[r2SCAN+rVV10] Cu(001) on PbF2(111) (fluorite structure): spacing = 2.09 Å